Task: estimate the r²SCAN+U result for Mg2CrNb2O8 [C2/c].
Answer: electrons per atom (filled shells, Cr 3d) 4.3, band centre from the valence band top (filled shells, Cr 3d) -2.39 eV, electrons per atom (filled shells, Nb 4d) 2.6, band centre from the valence band top (filled shells, Nb 4d) -6.56 eV, electrons per atom (filled shells, O 2p) 5.0 and band centre from the valence band top (filled shells, O 2p) -5.28 eV

Task: estimate the r2SCAN meta-GGA result for Ni₄DyP₂ [P4₂/mnm].
Answer: unscreened plasma energy of free electrons 2.83 eV, least unscreened plasma energy over polarisations 2.60 eV, lowest plasmon 19.09 eV, plasmonic quality −ε1/ε2 at 633 nm 0.23, sunlight absorbed by an opaque piece 43 % and daylight through a 10 nm film 36 %

Q: What does r2SCAN meta-GGA give for PrRh3C [Pm-3m]?
A: The states at the Fermi level per eV per atom of its element (Pr 5d) is 0.026, the states at the Fermi level per eV per atom of its element (Rh 4d) is 0.17 and the states at the Fermi level per eV per atom of its element (C 2p) is 0.11.

Task: estimate the r²SCAN+rVV10 result for Y₄Te₂SeS₄ [C2/m].
Answer: band centre from the valence band top (filled shells, Se 4p) -1.85 eV, electrons per atom (filled shells, S 3p) 4.7 and band centre from the valence band top (filled shells, S 3p) -2.14 eV

Task: estimate the r²SCAN+rVV10 result for GdKSiSe₄ [P2₁].
Answer: energy above hull 0.0 meV/atom, cohesive energy 4.40 eV/atom and density 4.64 g/cm³

Task: estimate the r²SCAN+U+rVV10 shifted to the HSE06 gap result for WNa₂Cl₆ [P2₁/c].
Answer: refractive index at 589 nm (at 20° from a) 1.95, refractive index at 589 nm (at 11° from b) 2.04 and refractive index at 589 nm (at 15° from c) 2.07

Task: estimate the r²SCAN+rVV10 result for K3Pr3ZrS8 [R-3m] (remark: 4f levels left out).
Answer: energy above hull 30 meV/atom and density 3.43 g/cm³

Q: What does r2SCAN meta-GGA give for HfZrPt6 [P63/mmc]?
A: The field gradient Vzz (Hf) is -5.48 ×10²¹ V/m², the field gradient's asymmetry (Hf) is 0.00, the quadrupole coupling size (Hf) is 446 MHz and the highest NQR line (Hf) is 95.6 MHz.